DFT results

4H-silicon carbide, C interstitial neighboring a Sc atom occupying a Si lattice site (Cᵢ–Sc_Si), 4H polytype, charge state -1, Si site: 4 C neighbours at 1.88–1.89 Å, C site: 4 Si neighbours at 1.89 Å by r²SCAN (remark: such values missed their lab check) -> C 1s XPS binding energy shift from the pristine host (initial-state approximation, one atom 1.1 Å away from the defect center) 0.10 eV, C 1s XPS binding energy shift from the pristine host (initial-state approximation, one atom 1.5 Å away from the defect center) -0.92 eV, C 1s ΔBE (initial state, defective minus perfect crystal, 2-atom average at 2.3 Å from the defect center) -1.49 eV, Si 2p XPS binding energy shift from the pristine host (initial-state approximation, one atom 2.7 Å away from the defect center) -0.87 eV, Si 2p XPS binding energy shift from the pristine host (initial-state approximation, one atom 2.8 Å away from the defect center) -0.51 eV, Si 2p ΔBE (initial state, defective minus perfect crystal, 2-atom average at 2.9 Å from the defect center) -0.25 eV